Calculated properties

Calculations on orthorhombic Li2O2Pd (space group #71) ([010] axis strained uniaxially by -2.25%) with LAK (remark: doubtful) yield a harmonic mean of the directional hole effective masses of 1.548 m_0.
With DFT (PBE), we obtain for rhombohedral ordered Sc0.5In0.5N (space group #160) a harmonic mean of the directional hole effective masses of 0.946 m_0.
Calculations on trigonal AlBNP (space group #156) ([11-20] axis strained uniaxially by +1%) with DFT (PBE) yield a harmonic mean of the directional hole effective masses of 0.395 m_0, an E_strain of 1.164 meV atom⁻¹ and a uniaxial normal stress (compression negative) of 3.286 GPa.
Calculations on antiperovskite Ca3NSb with DFT (PBE) yield a harmonic mean of the directional hole effective masses of 0.152 m_0.
Calculations on InB3N4 (space group P-43m) (+1.5% biaxial strain in the (001) plane, other dimensions held) with GFN1-xTB (tight binding) yield a harmonic mean of the directional hole effective masses of 1.062 m_0, an E_strain of 6.263 meV atom⁻¹ and a direction-averaged in-plane stress σ_ip (positive for tension) of 7.909 GPa.
Calculations on O3-NaCoO2 (space group R-3m) (-0.5% biaxial strain in the (0001) plane) with DFT (r2SCAN) (remark: doubtful) yield a harmonic mean of the directional hole effective masses of 3.326 m_0.
Calculations on trigonal ordered Mg0.5Zn0.5Se (space group #156) with DFT (LDA) yield a harmonic mean of the directional hole effective masses of 0.328 m_0, a Voigt–Reuss–Hill shear modulus of 20.23 GPa, a VRH Young's modulus of 54.53 GPa, a C11 of 88.87 GPa and a C12 of 47.34 GPa.
Calculations on tetragonal InN3ScY (space group #107) with PW91 yield a harmonic mean of the directional hole effective masses of 0.364 m_0.
Calculations on zinc-blende GaP (space group F-43m) (+2.4% biaxial strain in the (001) plane, other dimensions held) with DFT (PBEsol) yield a harmonic mean of the directional hole effective masses of 0.180 m_0, an E_strain of 12.98 meV atom⁻¹ and a direction-averaged in-plane stress σ_ip (positive for tension) of 4.181 GPa. As measured, unstrained GaP (F-43m) has a hole mass of 0.6 m_e (single value).
With DFT (PBEsol), we obtain for tetragonal ClLaO (space group #129) (external pressure of 4.5 GPa) (remark: doubtful) a harmonic mean of the directional hole effective masses of 1.406 m_0.
With AM05, we obtain for trigonal AgScSe2 (space group #164) a harmonic mean of the directional hole effective masses of 0.240 m_0.
With DFT (r2SCAN), we obtain for antifluorite Li2S (space group Fm-3m) a harmonic mean of the directional hole effective masses of 0.750 m_0.
With DFT (PBE), we obtain for wurtzite BP (space group #186) a harmonic mean of the directional hole effective masses of 0.365 m_0.
With GFN1-xTB (tight binding), we obtain for gamma-CuI (space group #216) a harmonic mean of the directional hole effective masses of 0.826 m_0. When it is measured, the hole mass is 1.4 m_e (from emission band temperature shift, exciton-electron collision emission).
Calculations on rhombohedral ordered In0.5Al0.5N (space group #160) (in the GaAlN2 lattice) with r2SCAN+D4 yield a harmonic mean of the directional hole effective masses of 0.556 m_0.
Calculations on NaCl-type SSr with DFT (PBEsol) yield a harmonic mean of the directional hole effective masses of 0.492 m_0.